Computed values

Task: estimate the r2SCAN result for an O atom (bonded to 1 In and 2 Zn; 2.55 Å from the defect) at an O vacancy with one H 3.6 Å away (charge -1; as H on metal; the missing O was bonded to 1 In and 3 Zn; the metals nearest to the vacant site are In at 2.0 Å, Zn at 2.1 Å, In at 2.4 Å, In at 2.6 Å and Zn at 3.1 Å) in amorphous In-Zn oxide (In:Zn = 1:1) (remark: such values missed their lab check; a learned potential made the glass; it may ionize in a larger cell; metals trap two of the electrons, and in HSE06 such forms are almost never as stable as charge +1).
Answer: oxygen-17 quadrupolar coupling C_Q -4.69 MHz and asymmetry parameter η of the electric field gradient tensor 0.63

Q: What does HSE06 on r2SCAN geometries give for an O atom (bonded to 1 In and 3 Zn; 2.53 Å from the defect) at an O vacancy (charge +2; the missing O was bonded to 1 In and 3 Zn; nearest metals Zn at 1.7 Å, Zn at 1.9 Å, Zn at 2.5 Å, In at 2.7 Å and Zn at 3.3 Å) in amorphous ternary oxide containing indium and zinc in a mole ratio of 1 to 5 (remark: such values missed their lab check; a learned potential made the glass; includes a lasting rearrangement of the glass)?
A: The oxygen-17 quadrupolar coupling C_Q is 3.41 MHz.

Q: What does LAK on r2SCAN geometries give for an O atom (bonded to 3 In; 3.92 Å from the defect) at an O vacancy holding one H (charge -1; as H on metal; the missing O was bonded to 2 In and 1 Ga; nearest metals Ga at 1.5 Å, In at 2.0 Å, In at 2.6 Å, In at 3.2 Å and Ga at 3.2 Å) in amorphous ternary oxide containing indium and gallium in a mole ratio of 2 to 1 (remark: such values missed their lab check; a learned potential made the glass; it may ionize in a larger cell; metals trap two of the electrons, and in HSE06 such forms are almost never as stable as charge +1)?
A: The oxygen-17 quadrupolar coupling C_Q is 5.43 MHz.

Q: What does LAK on r2SCAN geometries give for an O atom (bonded to 3 In and 1 Zn; 3.91 Å from the defect) at an O vacancy (charge +2; the missing O was bonded to 2 In and 1 Zn; nearest metals In at 2.1 Å, Zn at 2.4 Å, In at 3.0 Å, Zn at 3.0 Å and In at 3.2 Å) in amorphous ternary oxide containing indium and zinc in a mole ratio of 2 to 1 (remark: such values missed their lab check; a learned potential made the glass; includes a lasting rearrangement of the glass)?
A: The oxygen-17 quadrupolar coupling C_Q is 1.81 MHz.

Task: estimate the LAK on r2SCAN geometries result for an O atom (bonded to 4 In at 2.07 to 2.41 Å) in amorphous oxide with a metal composition of In:Ga:Zn = 4:1:1 (defect-free, quenched sample 7) (remark: such values missed their lab check; a learned potential made the glass).
Answer: oxygen-17 quadrupolar coupling C_Q 2.22 MHz

Task: estimate the r2SCAN with semicore states result for an O atom (bonded to 1 In and 2 Ga at 1.85 to 2.11 Å) (the lower in coupling of 2 such) in amorphous oxide with a metal composition of In:Ga:Zn = 1:4:1 (defect-free, quenched sample 7) (remark: such values missed their lab check; a learned potential made the glass).
Answer: oxygen-17 quadrupolar coupling C_Q 5.16 MHz

Task: estimate the LAK on r2SCAN geometries result for an O atom (bonded to 1 In, 1 Ga and 1 Zn; 3.35 Å from the defect) at an O vacancy with one H 2.5 Å away (charge -1; as H on metal; the missing O was bonded to 2 In and 2 Zn; the metals nearest to the vacant site are In at 1.7 Å, Zn at 1.8 Å, In at 2.1 Å, Zn at 2.3 Å and Ga at 3.4 Å) in amorphous InGaZnO4 of low density (5.24 g/cm³) (remark: such values missed their lab check; a learned potential made the glass; it may ionize in a larger cell; metals trap two of the electrons, and in HSE06 such forms are almost never as stable as charge +1; the sign means little, as η is near 1).
Answer: oxygen-17 quadrupolar coupling C_Q -3.04 MHz

Task: estimate the LAK on r2SCAN geometries result for an O atom (bonded to 2 In and 3 Zn; 3.89 Å from the defect) at interstitial H (charge -1; as a hydroxyl; nearest metals Zn at 2.7 Å, In at 2.7 Å, Zn at 2.8 Å, Zn at 3.1 Å and Zn at 3.1 Å) in amorphous ternary oxide containing indium and zinc in a mole ratio of 1 to 2 (remark: such values missed their lab check; a learned potential made the glass; it may ionize in a larger cell; metals trap two of the electrons, and in HSE06 such forms are almost never as stable as charge +1; includes a lasting rearrangement of the glass).
Answer: oxygen-17 quadrupolar coupling C_Q -2.18 MHz